DFT results

## V₄Au₂CN (P3̄m1), Si on the C site, substituted fraction x = 1/4
r2SCAN+rVV10 results
electronic DOS in a window of about ±0.4 eV centered on the Fermi energy: 0.714 states/eV per atom

## Y₅AgZn₂ (Fmmm), Al on the Zn site, substituted fraction x = 1/8
DFT-LDA results
electronic DOS in a window of about ±0.4 eV centered on the Fermi energy: 1.199 states/eV per atom

## Y8Pt3PSe4 (R-3m), neutral Y vacancy (next to 1 P, 2 Pt and 3 Se), 32-atom cell
r2SCAN-L results
electronic DOS in a window of about ±0.4 eV centered on the Fermi energy: 0.585 states/eV per atom

## Y₇Au₂Te₂ (Imm2), Al on the Au site, substituted fraction x = 1/6
DFT (r2SCAN) results
electronic DOS in a window of about ±0.4 eV centered on the Fermi energy: 0.853 states/eV per atom